## Co4Cu7Al (Cm), neutral Co vacancy (next to 1 Al, 2 Co and 9 Cu), 36-atom cell
optPBE-vdW results
density of states within about 0.4 eV of the Fermi level: 0.804 states/eV per atom
spin polarisation near the Fermi level: -50.60 %
net spin moment of the cell: 13.53 μB
largest spin moment on one atom: 1.310 μB

## monoclinic ordered HfSe<sub>1.5</sub>Te<sub>0.5</sub> (C2/m), neutral vacancy on the Se sublattice (site 2 of 3), supercell of 24 atoms
HSE06+D3(BJ) results
density of states within about 0.4 eV of the Fermi level: 0.211 states/eV per atom

## YCoRuGe2 (I-4m2), As substituting for Ge, 10% As
mBEEF results
density of states within about 0.4 eV of the Fermi level: 0.409 states/eV per atom

## Y2TaPd9 (P4/mmm), neutral Y vacancy, 24-atom cell
PBEsol results
density of states within about 0.4 eV of the Fermi level: 0.563 states/eV per atom

## ZrNbSn2S8 (Pm), Al substituting for Sn (site 2 of 2), 1 in 8
LDA results
density of states within about 0.4 eV of the Fermi level: 0.216 states/eV per atom

## orthorhombic copper germanium sulfide (Cu<sub>2</sub>GeS<sub>3</sub>) (Imm2), O replacing S (next to 2 Cu and 2 Ge), 1 out of 15
HISS results
density of states within about 0.4 eV of the Fermi level: 0.008 states/eV per atom

## rhombohedral Ga4 Ir1 Rh2 Sr1 (R-3m), neutral vacancy on the Ir sublattice, supercell of 32 atoms
BEEF-vdW results
density of states within about 0.4 eV of the Fermi level: 0.405 states/eV per atom

## tetragonal In1 N1 Sc1 Zr2 (P4/mmm)
r²SCAN results
density of states within about 0.4 eV of the Fermi level: 0.635 states/eV per atom

## Au4GaSnSb2 (I4/mmm), neutral Sb-on-Au antisite (next to 1 Ga, 4 Sb and 1 Sn), 32-atom cell
r²SCAN results
density of states within about 0.4 eV of the Fermi level: 0.404 states/eV per atom

## cubic Ag1 Pd7 (Fm-3m), neutral vacancy on the Ag sublattice, supercell of 32 atoms
WC results
density of states within about 0.4 eV of the Fermi level: 1.426 states/eV per atom

## tetragonal Ag1 Ca2 Cu3 Sn4 (P-4m2)
HISS results
density of states within about 0.4 eV of the Fermi level: 0.312 states/eV per atom

## YCu2Ga2 (I4/mmm)
LDA results
density of states within about 0.4 eV of the Fermi level: 0.484 states/eV per atom